First-principles data

Q: What does scalar-relativistic r2SCAN give for an isolated system of one neutral lanthanum atom and one neutral gold atom (lowest electronic state found, spin-unrestricted)?
A: The net number of unpaired spins at a separation of 1.5 Å is 2, the net number of unpaired spins at a separation of 1.6 Å is 2, the net number of unpaired spins at a separation of 1.8 Å is 2, the net number of unpaired spins at a separation of 2 Å is 2, the net number of unpaired spins at a separation of 2.2 Å is 2 and the net number of unpaired spins at a separation of 2.4 Å is 2.